DFT-r2SCAN run on a-InGaZnO (In:Ga:Zn = 3:2:1), O atom (bonded to 2 In and 2 Ga; 3.63 Å from the defect) at interstitial H (charge -1; as a hydroxyl; nearest metals Ga at 2.4 Å, Ga at 2.5 Å, Zn at 2.5 Å, In at 2.7 Å and In at 2.7 Å) (remark: such values missed their lab check; a learned potential made the glass; it may ionize in a larger cell; metals trap two of the electrons, and in HSE06 such forms are almost never as stable as charge +1) finished: ¹⁷O QCC (C_Q) = -2.30 MHz, asymmetry parameter of the nuclear quadrupole interaction = 0.29
HSE06 on r2SCAN geometries run on a-InGaZnO (In:Ga:Zn = 3:1:2), O atom (bonded to 1 In and 2 Ga; 2.30 Å from the defect) at interstitial H (charge -1; as a hydroxyl; nearest metals Zn at 2.4 Å, Zn at 2.5 Å, Ga at 2.9 Å, Ga at 3.2 Å and In at 3.3 Å) (remark: such values missed their lab check; a learned potential made the glass; it may ionize in a larger cell; metals trap two of the electrons, and in HSE06 such forms are almost never as stable as charge +1; includes a lasting rearrangement of the glass) finished: ¹⁷O QCC (C_Q) = 4.69 MHz
DFT-r2SCAN run on a-InGaZnO (In:Ga:Zn = 1:4:1), O atom (bonded to 1 In, 1 Ga and 1 Zn; 3.07 Å from the defect) at an O vacancy holding one H (charge +1; as H on metal; the missing O was bonded to 1 In, 1 Ga and 1 Zn; nearest metals Ga at 1.9 Å, In at 2.1 Å, Zn at 2.2 Å, Ga at 3.5 Å and Zn at 3.6 Å) (remark: such values missed their lab check; a learned potential made the glass) finished: ¹⁷O QCC (C_Q) = 5.92 MHz, asymmetry parameter of the nuclear quadrupole interaction = 0.68
DFT-r2SCAN run on a-InGaZnO (In:Ga:Zn = 1:1:2), O atom (bonded to 2 In, 1 Ga and 1 Zn; 2.86 Å from the defect) at an O vacancy (charge +2; the missing O was bonded to 2 In and 2 Zn; nearest metals Zn at 2.3 Å, In at 2.3 Å, In at 2.4 Å, Zn at 2.9 Å and Zn at 3.2 Å) (remark: such values missed their lab check; a learned potential made the glass; includes a lasting rearrangement of the glass) finished: ¹⁷O QCC (C_Q) = 2.63 MHz, asymmetry parameter of the nuclear quadrupole interaction = 0.76
HSE06 on r2SCAN geometries run on amorphous In-Ga-Zn oxide (In:Ga:Zn = 1:3:2), O atom (bonded to 1 In and 2 Ga; 2.52 Å from the defect) at interstitial H (charge -1; as H on metal; nearest metals Zn at 1.8 Å, In at 2.0 Å, Zn at 2.6 Å, Ga at 2.8 Å and Ga at 2.9 Å) (remark: such values missed their lab check; a learned potential made the glass; usually not the lowest form at this charge) finished: ¹⁷O QCC (C_Q) = 4.87 MHz
LAK on r2SCAN geometries run on a-InGaZnO (In:Ga:Zn = 2:1:3), O atom (bonded to 4 Zn at 1.85 to 2.03 Å), defect-free, melt-quenched sample 5 (remark: such values missed their lab check; a learned potential made the glass; the sign means little, as η is near 1) finished: ¹⁷O QCC (C_Q) = 1.81 MHz
HSE06 on r2SCAN geometries run on a-In-Ga-O (cation ratio In:Ga = 1:2), O atom (bonded to 3 Ga; 3.90 Å from the defect) at an O vacancy holding one H (charge -1; as H on metal; the missing O was bonded to 3 Ga; nearest metals Ga at 1.6 Å, Ga at 2.1 Å, Ga at 2.9 Å, In at 3.1 Å and In at 3.4 Å) (remark: such values missed their lab check; a learned potential made the glass; metals trap two of the electrons, and in HSE06 such forms are almost never as stable as charge +1; includes a lasting rearrangement of the glass) finished: ¹⁷O QCC (C_Q) = 5.66 MHz
r2SCAN with semicore states run on Ga2O3 in the amorphous phase, O atom (bonded to 3 Ga at 1.85 to 2.00 Å) (the lower in coupling of 2 such), defect-free, melt-quenched sample 5 (remark: such values missed their lab check; a learned potential made the glass) finished: ¹⁷O QCC (C_Q) = 5.10 MHz
HSE06 on r2SCAN geometries run on amorphous In-Ga-Zn oxide (In:Ga:Zn = 2:3:1), O atom (bonded to 3 In; 2.18 Å from the defect) at an O vacancy (charge +2; the missing O was bonded to 2 In, 1 Ga and 1 Zn; nearest metals In at 2.1 Å, Ga at 2.2 Å, In at 2.3 Å, Zn at 2.6 Å and In at 3.2 Å) (remark: such values missed their lab check; a learned potential made the glass) finished: ¹⁷O QCC (C_Q) = 6.56 MHz
HSE06 on r2SCAN geometries run on amorphous Ga-Zn oxide (Ga:Zn = 2:1), O atom (bonded to 2 Ga and 1 Zn; to 2 Ga and 2 Zn without the defect; 1.79 Å from the defect) at an O vacancy (charge 0; the missing O was bonded to 3 Ga; nearest metals Ga at 1.4 Å, Ga at 2.2 Å, Ga at 2.8 Å, Zn at 3.3 Å and Ga at 3.3 Å) (remark: such values missed their lab check; a learned potential made the glass) finished: ¹⁷O QCC (C_Q) = 5.21 MHz
LAK on r2SCAN geometries run on amorphous In-Zn oxide (In:Zn = 1:2), O atom (bonded to 2 In and 2 Zn; 3.55 Å from the defect) at interstitial H (charge -1; as a hydroxyl; nearest metals Zn at 2.5 Å, In at 2.8 Å, Zn at 2.9 Å, Zn at 3.1 Å and In at 3.1 Å) (remark: such values missed their lab check; a learned potential made the glass; it may ionize in a larger cell; metals trap two of the electrons, and in HSE06 such forms are almost never as stable as charge +1) finished: ¹⁷O QCC (C_Q) = -2.24 MHz
r2SCAN with semicore states run on a-In-Ga-O (cation ratio In:Ga = 1:1), O atom (bonded to 2 In and 2 Ga at 1.84 to 2.57 Å), defect-free, melt-quenched sample 8 (remark: such values missed their lab check; a learned potential made the glass) finished: ¹⁷O QCC (C_Q) = 3.72 MHz
HSE06 on r2SCAN geometries run on a-In-Ga-O (cation ratio In:Ga = 3:1), O atom (bonded to 4 In; 2.59 Å from the defect) at interstitial H (charge -1; as H on metal; nearest metals In at 1.9 Å, In at 2.0 Å, Ga at 2.7 Å, In at 3.2 Å and In at 3.2 Å) (remark: such values missed their lab check; a learned potential made the glass; usually not the lowest form at this charge; includes a lasting rearrangement of the glass) finished: ¹⁷O QCC (C_Q) = 2.66 MHz
r2SCAN with semicore states run on a-InGaZnO (In:Ga:Zn = 1:2:1), O atom (bonded to 1 In, 1 Ga and 1 Zn at 1.80 to 2.07 Å), defect-free, melt-quenched sample 5 (remark: such values missed their lab check; a learned potential made the glass) finished: ¹⁷O QCC (C_Q) = -5.13 MHz
r2SCAN with semicore states run on amorphous In-Ga oxide (In:Ga = 2:1), O atom (bonded to 3 In and 1 Ga at 1.86 to 2.41 Å), defect-free, quenched sample 4 (remark: such values missed their lab check; a learned potential made the glass) finished: ¹⁷O QCC (C_Q) = 3.01 MHz
LAK on r2SCAN geometries run on a-InGaZnO (In:Ga:Zn = 3:1:1), O atom (bonded to 2 In and 1 Ga; 2.56 Å from the defect) at an O vacancy holding one H (charge +1; as H on metal; the missing O was bonded to 2 In, 1 Ga and 1 Zn; nearest metals Ga at 1.7 Å, In at 2.2 Å, In at 2.3 Å, Zn at 2.7 Å and Ga at 3.2 Å) (remark: such values missed their lab check; a learned potential made the glass; includes a lasting rearrangement of the glass) finished: ¹⁷O QCC (C_Q) = 5.37 MHz